Ga16Os6Sc6Sn (Fm-3m) was studied in r2SCAN, where its E_f equals -0.49 eV/atom.

Ca2O5SiSr (R3m) was studied in r2SCAN, where its calculated VBM–CBM gap equals 3.65 eV.